Within PET-OMat-S (machine-learned potential), V₃W₃Ge₂ (space group R32) is found to have a bulk modulus of 216 GPa.
Within GGA-PBEsol, a neutral arsenic-site vacancy (site 1 of 2) in Ga₆NP₃As₂ (space group P1) (relative to the pure elements, supercell of 24 atoms) is found to have a formation enthalpy of 2.0 eV.
CoC₄N₂H₈O₄ (space group C2/m) was studied in SOGGA, where its net magnetization equals 0.2 μB/atom.
Within HSE, gallium-site zinc in GaBPAs (space group R3m) (1 in every 7, with -1.2% equibiaxial strain parallel to (0001) in the ordered crystal's frame) (remark: doubtful: it includes the strain energy of another functional's geometry) is found to have a ΔE_sub of 0.8 eV.
Nickel-site platinum in NiGe (space group P4/nmm) (1/16 substitution) was studied in HLE17, where its density of electronic states g(E) within roughly 0.4 eV on either side of the Fermi level equals 0.360 states/eV per atom.
The (100) surface of CoNiInSb (space group P21) (9.7 Å film) was studied in r²SCAN, where its specific surface energy equals 0.6 J m⁻².
A sheet of SnPt3S2Se6 was studied in BEEF-vdW (remark: doubtful), where its E_vac − E_VBM equals 5.9 eV.
Within r2SCAN+SOC, ruthenium-site lead in Ru₂B₃ (space group P6₃/mmc) (1/16 substitution) is found to have a density of electronic states g(E) within roughly 0.4 eV on either side of the Fermi level of 0.263 states/eV per atom.
A neutral sulfur-site vacancy (site 3 of 3) in a sheet of Sn₄TeS₇ (relative to the pure elements, supercell of 36 atoms) was studied in GGA-PBEsol, where its formation enthalpy equals 2.1 eV.
Within r²SCAN, the (100) face of Ti₃Ta (space group Imm2) (film thickness 5.6 Å) is found to have a specific surface energy of 2.2 J m⁻².
Chromium-site molybdenum in Sc₂CrH₆ (space group Fm3̄m) (1/4 substitution) was studied in MS0, where its ΔE_sub equals 0.4 eV.
The (100) face of SrLaGaO₄ (space group I4mm) (film thickness 3.8 Å) was studied in r2SCAN+D3(BJ)-ATM, where its computed band gap equals 3.4 eV.